DFT-r2SCAN gives the (11-20) rhombohedral RhTi<sub>2</sub>N surface (R-3m) (4.4 Å thick film) a density of states within about 0.2 eV of the Fermi level of 0.958 states/eV per atom.